Calculated properties

* H at an O vacancy near the interface of SiO2 with the polar faces of 4H-SiC, 5.0 Å from interface 1 on the amorphous SiO2 side, Si-face (0001) 4H-SiC/SiO2 interface: TASK (remark: one site in one model; the same calculation in HSE06 missed its lab check) thermodynamic charge-state transition energy (+1/0) measured from the valence band top of 4H-SiC 1.64 eV, thermodynamic charge-state transition energy (0/-1) measured from the valence band top of 4H-SiC 2.78 eV